DFT results

## amorphous HfO2 with 6.7 OH per nm², surface Hf atom (bonded to 6 O, and to N of the adsorbate; 3.2 Å below the adsorbate-free surface's top heavy atom) beside intact adsorbed NEt3, coverage 0.84 per nm²
HSE06 ΔSCF on r²SCAN+rVV10 geometries results
remark: its lab check passed, but had no case like this; one small patch, and a learned potential made the glass; less sure for a transition metal in a compound
binding energy offset of the hafnium 4f7/2 photoemission peak from the substrate's own peak: 0.30 eV

## hydroxylated monoclinic ZrO₂ (1̄11) facet with 4.5 μ-OH groups per nm², Hf atom (in C9H24HfN3; bonded to 3 N, and to 2 O of the surface) of the adsorbed product of the step O-H* + Hf(NEtMe)4 → O-Hf(NEtMe)3* + HNEtMe, surface concentration Γ = 0.75 nm⁻²
HSE06 ΔSCF on r²SCAN+rVV10 geometries results
remark: not checked against measurements; the product may have lower forms; less sure for a transition metal in a compound
shift in Hf 4f7/2 binding energy from that of Hf with 4 N nearest neighbours in Hf(NEtMe)4 vapour: -0.05 eV